DFT results

- Cu$_{2}$CaS$_{2}$ (P-3m1, No. 164), lanthanum-for-calcium substitution (La$_{\mathrm{Ca}}$): r2SCAN with HSE06 band edges (remark: further charges may be stable) unpaired electrons (charge +1) 0.00, unpaired electrons (charge 0) 1